| formula | case | method | magnetic moment within the F's atomic spheres (at 6.75 fs) [μB] | magnetic moment within the F's atomic spheres (at 14.91 fs) [μB] | magnetic moment within the F's atomic spheres (at 25.34 fs) [μB] | magnetic moment within the F's atomic spheres (at 36.36 fs) [μB] | magnetic moment within the F's atomic spheres (at 52.53 fs) [μB] |
|---|---|---|---|---|---|---|---|
| Si(100)-(2×1), with one Cl on each dimer atom, then modified (Cl replaced by F: 0.8 per nm²) | recoil ejection of F from the surface, kick along the outward normal to the F atom, which has 1 F-Si bond to the surface and lies 0.44 Å below the highest atom, 1.18 nm² cell at 0 K, one trajectory after a recoil of 6.88 eV | r²SCAN molecular dynamics | 0.00 | 0.00 | 0.00 | 0.47 | 0.55 |